DFT results

| crystal | symmetry | case | theory | remark | result |
|---|---|---|---|---|---|
| Ba2Sr4Bi3O2 | I4/mmm, no. 139 | - | WC | - | density of states N(E) averaged over approximately EF ± 0.4 eV 0.573 states/eV per atom |
| Ti2Rh3Cu | P-3m1, no. 164 | neutral titanium-on-copper antisite (Ti_Cu), 36-site supercell | DFT-PBEsol | - | density of states N(E) averaged over approximately EF ± 0.4 eV 0.713 states/eV per atom |
| SrNiCuSi | P-6m2, no. 187 | neutral oxygen interstitial (O_i), 32-site supercell | DFT-r2SCAN | - | density of states N(E) averaged over approximately EF ± 0.4 eV 0.421 states/eV per atom |
| Mn4FeCo3Al4 | I4mm, no. 107 | - | DFT-r2SCAN | doubtful: it relaxed to a cell whose proportions differ from the given one's by over 8% | density of states N(E) averaged over approximately EF ± 0.4 eV 0.646 states/eV per atom; electron spin polarization in an energy window around EF -27.39 %; Hill shear modulus 82.89 GPa; E_Hill 198.4 GPa; highest Γ-point phonon frequency of the simulation cell 382.9 cm^-1; maximum site-projected spin moment 3.255 μB |
| Ta | Im-3m | Mg substituting for Ta, 1 in 32 | BEEF-vdW | - | density of states N(E) averaged over approximately EF ± 0.4 eV 1.290 states/eV per atom |
| CaCuAl | I4/mmm | - | DFT-HSE06 | - | density of states N(E) averaged over approximately EF ± 0.4 eV 0.283 states/eV per atom |
| Au4Ag2Li3 | C2/m, no. 12 | - | HISS | - | density of states N(E) averaged over approximately EF ± 0.4 eV 0.212 states/eV per atom |
| ZrIr2Zn | Fm-3m, no. 225 | neutral missing iridium atom (V_Ir), 32-site supercell | r2SCAN+SOC | - | density of states N(E) averaged over approximately EF ± 0.4 eV 0.255 states/eV per atom |
| MgScGa | P31m, no. 157 | neutral missing magnesium atom (V_Mg), 27-site supercell | DFT-PBEsol | - | density of states N(E) averaged over approximately EF ± 0.4 eV 0.514 states/eV per atom |
| Sr5Al6 | P-6m2, no. 187 | - | DFT-PBEsol | - | density of states N(E) averaged over approximately EF ± 0.4 eV 0.602 states/eV per atom |
| Ag5Al3 | I4mm, no. 107 | - | DFT (LDA) | - | density of states N(E) averaged over approximately EF ± 0.4 eV 0.260 states/eV per atom |
| Pt5Pd3 | R-3m, no. 166 | gold incorporated on the palladium sublattice (Au_Pd), on 1 of 12 sublattice sites | SOGGA | - | density of states N(E) averaged over approximately EF ± 0.4 eV 1.551 states/eV per atom |
| Ga3Al3N5As | P3m1, no. 156 | neutral missing gallium atom (V_Ga) (site 2 of 3), 48-site supercell | DFT-PBEsol | - | density of states N(E) averaged over approximately EF ± 0.4 eV 0.075 states/eV per atom |
| Nb2F5 | Im-3m, no. 229 | - | AM05 | doubtful: the average over energy may be far from the value at the Fermi level itself, and can even change the other way | density of states N(E) averaged over approximately EF ± 0.4 eV 0.134 states/eV per atom |
| ScTiNi4AlGa | Imm2, no. 44 | - | DFT-r2SCAN | - | density of states N(E) averaged over approximately EF ± 0.4 eV 0.668 states/eV per atom; enthalpy of mixing ΔH_mix from the P-6m2 end members ScTiNi4Al2 and ScTiNi4Ga2 -0.908 meV/atom |
| NaBaTa2O6 | C2/m | - | vdW-DF3-opt1 | - | density of states N(E) averaged over approximately EF ± 0.4 eV 0.172 states/eV per atom |
| Ti6Ir7Al16 | Fm-3m, no. 225 | gallium incorporated on the aluminum sublattice (Ga_Al) (13-fold site), on 1 of 16 sublattice sites | r2SCAN+D3(BJ)-ATM+SOC | doubtful | density of states N(E) averaged over approximately EF ± 0.4 eV 0.497 states/eV per atom |
| CuGe | P63/mmc | neutral Cu vacancy, 32-atom cell | BEEF-vdW | - | density of states N(E) averaged over approximately EF ± 0.4 eV 0.329 states/eV per atom |
| hcp Ru | - | biaxially strained by +1.6% in the (0001) plane | r2SCAN-L | - | density of states N(E) averaged over approximately EF ± 0.4 eV 0.846 states/eV per atom |
| Ge2Si3C5 | - | lead incorporated on the silicon sublattice (Pb_Si) (site 2 of 3) in a sheet, on 1 of 12 sublattice sites | DFT-r2SCAN | - | density of states N(E) averaged over approximately EF ± 0.4 eV 0.115 states/eV per atom |
| keithconnite (Pd20Te7) | - | silver incorporated on the palladium sublattice (Ag_Pd) (site 3 of 4), on 1 of 20 sublattice sites | DFT-r2SCAN | - | density of states N(E) averaged over approximately EF ± 0.4 eV 0.427 states/eV per atom |
| Hf10PtSb5 | C2, no. 5 | neutral missing hafnium atom (V_Hf) (6-fold site), 32-site supercell | BLYP | - | density of states N(E) averaged over approximately EF ± 0.4 eV 0.761 states/eV per atom |
| MoSi2 | Pnma, no. 62 | - | WC | - | density of states N(E) averaged over approximately EF ± 0.4 eV 0.113 states/eV per atom |
| Zn6InGa8 | R-3, no. 148 | neutral missing zinc atom (V_Zn), 30-site supercell | DFT-PBEsol | - | density of states N(E) averaged over approximately EF ± 0.4 eV 0.349 states/eV per atom |